DFT results

r²SCAN+rVV10 on rev-vdW-DF2 geometries gives an ordered monolayer of the phosphonic acid C18H39O3P (R-PO(OH)2 → RPO3H* + ½ H2, R = octadecyl) on bare WC(0001), ending in W (3.42 molecules per nm², 1 per cell) (remark: this kind of calculation missed its lab check; such changes were mostly too negative) a change in work function on coating of -2.69 eV.
rev-vdW-DF2 predicts that an ordered monolayer of the phosphonic acid C6H6F9O3P (R-PO(OH)2 → RPO3H* + ½ H2, R = 1H,1H,2H,2H-perfluorohexyl) on bare Pt(111) substrate (2.5 molecules per nm², 1 per cell) (remark: this kind of calculation missed its lab check; such changes were mostly too negative) has a change in work function on coating of -0.23 eV.
optB88-vdW on rev-vdW-DF2 geometries gives an ordered monolayer of the phosphonic acid C6H7O3P (R-PO(OH)2 → RPO3H* + H*, R = phenyl, H* on a surface anion) on unmodified GaN (10-10) surface (4.06 molecules per nm², 2 per cell) (remark: this kind of calculation missed its lab check; such changes were mostly too negative; protons moved, so the layer isn't quite the equation's product) a change in work function on coating (the step in the vacuum level, with no band bending) of -0.10 eV.
rev-vdW-DF2 gives an ordered monolayer of the phosphonic acid C6H7O3P (R-PO(OH)2 → RPO3H* + ½ H2, R = phenyl) on bare Nb(110) substrate (5.21 molecules per nm², 2 per cell) (remark: this kind of calculation missed its lab check; such changes were mostly too negative; a packing that reacted further is lower, so the layer may not last) a change in work function on coating of -2.65 eV.
optB88-vdW on rev-vdW-DF2 geometries predicts that an ordered monolayer of the phosphonic acid C11H23O3P (R-PO(OH)2 → RPO3H* + ½ H2, R = undec-10-enyl) on unmodified RuAl (110) surface (3.99 molecules per nm², 1 per cell) (remark: this kind of calculation missed its lab check; r2SCAN+rVV10's magnetism here may be an artefact; such changes were mostly too negative; noisy by about 0.05 eV) has a change in work function on coating of -0.79 eV.
BEEF-vdW on rev-vdW-DF2 geometries predicts that an ordered monolayer of the carboxylic acid C7H6O2 (R-COOH → RCOO* + H*, R = phenyl, H* on a surface anion) on clean hexagonal La2O3(0001) (4.99 molecules per nm², 2 per cell) (remark: this kind of calculation missed its lab check; such changes were mostly too negative; includes a rearrangement of the surface) has a change in work function on coating (the step in the vacuum level, with no band bending) of -0.77 eV.
r²SCAN+rVV10 on rev-vdW-DF2 geometries predicts that an ordered monolayer of the thiol C6HF5S (R-SH → RS* + ½ H2, R = pentafluorophenyl) on unmodified TiN (100) surface (3.74 molecules per nm², 2 per cell) (remark: this kind of calculation missed its lab check; such changes were mostly too negative) has a change in work function on coating of 2.81 eV.
rev-vdW-DF2 predicts that an ordered monolayer of the thiol C6H5F9S (R-SH → RS* + ½ H2, R = 1H,1H,2H,2H-perfluorohexyl) on bare Cu(100) substrate (2.63 molecules per nm², 1 per cell) (remark: this kind of calculation missed its lab check; without the metal adatoms that real thiolates bind; such changes were mostly too negative) has a change in work function on coating of -0.72 eV.
BEEF-vdW on rev-vdW-DF2 geometries predicts that an ordered monolayer of the amine C6H7N (R-NH2 → RNH2*, R = phenyl) on bare tetragonal SrTiO3(001), SrO-ended (4.95 molecules per nm², 3 per cell) (remark: this kind of calculation missed its lab check; such changes were mostly too negative; protons moved, so the layer isn't quite the equation's product) has a change in work function on coating (the step in the vacuum level, with no band bending) of 1.67 eV.
BEEF-vdW on rev-vdW-DF2 geometries predicts that an ordered monolayer of the carboxylic acid C9H18O2 (R-COOH → RCOO* + H*, R = octyl, H* on a surface anion) on unmodified AlN (10-10) surface (2.59 molecules per nm², 2 per cell) (remark: this kind of calculation missed its lab check; such changes were mostly too negative) has a change in work function on coating (the step in the vacuum level, with no band bending) of -1.43 eV.
rev-vdW-DF2 predicts that an ordered monolayer of the phosphonic acid C6H2F5O3P (R-PO(OH)2 → RPO3H* + ½ H2, R = pentafluorophenyl) on bare Rh(111) substrate (2.68 molecules per nm², 1 per cell) (remark: this kind of calculation missed its lab check; such changes were mostly too negative) has a change in work function on coating of -0.51 eV.
optB88-vdW on rev-vdW-DF2 geometries predicts that an ordered monolayer of the carboxylic acid C5H10O2 (R-COOH → RCOO* + H*, R = butyl, H* on a surface anion) on unmodified MgO (100) surface (3.25 molecules per nm², 2 per cell) (remark: this kind of calculation missed its lab check; such changes were mostly too negative) has a change in work function on coating (the step in the vacuum level, with no band bending) of 0.46 eV.
rev-vdW-DF2 gives an ordered monolayer of the thiol C6HF5S (R-SH → RS* + H*, R = pentafluorophenyl, H* on a surface anion) on bare monoclinic HfO2(-111) substrate (3.44 molecules per nm², 3 per cell) (remark: this kind of calculation missed its lab check; such changes were mostly too negative; protons moved, so the layer isn't quite the equation's product) a change in work function on coating (the step in the vacuum level, with no band bending) of 0.45 eV.
BEEF-vdW on rev-vdW-DF2 geometries predicts that an ordered monolayer of the carboxylic acid C7HF5O2 (R-COOH → RCOO* + H*, R = pentafluorophenyl, H* on a surface anion) on bare rutile TiO2(110) (3.49 molecules per nm², 2 per cell) (remark: this kind of calculation missed its lab check; sensitive to the slab's thickness; such changes were mostly too negative) has a change in work function on coating (the step in the vacuum level, with no band bending) of 0.21 eV.
BEEF-vdW on rev-vdW-DF2 geometries gives an ordered monolayer of the sulfonic acid C10H5F17O3S (R-SO3H → RSO3* + ½ H2, R = 1H,1H,2H,2H-perfluorodecyl) on bare Al(111) substrate (2.42 molecules per nm², 1 per cell) (remark: this kind of calculation missed its lab check; such changes were mostly too negative; a thicker slab binds a little more weakly) a change in work function on coating of 0.19 eV.
rev-vdW-DF2 gives an ordered monolayer of the thiol C11H24OS (R-SH → RS* + H*, R = 11-hydroxyundecyl, H* on a surface anion) on bare rutile SnO2(110) (4.66 molecules per nm², 2 per cell) (remark: this kind of calculation missed its lab check; sensitive to the slab's thickness; such changes were mostly too negative; may be far off, as the layer closes the slab's gap) a change in work function on coating (the step in the vacuum level, with no band bending) of -1.84 eV.